DFT results

According to one-shot HSE06 on r²SCAN+rVV10 orbitals and geometries, a freestanding (001)-oriented tetragonal HfO2 (P42/nmc) thin film with a thickness of 8 cation layers (indexed on a 3.6 × 3.6 × 5.2 Å cell, with 2 × (O replaced by 2 F) on each face per 25 Å² cell) (remark: not checked against measurements; the film left that phase as it relaxed, and what it became depends on the search; the k-mesh can miss a band edge) has a mean IE of the two faces of 9.36 eV, a mean electron affinity of the two faces of 3.04 eV and a calculated band gap Eg (counting any surface states) of 6.3 eV.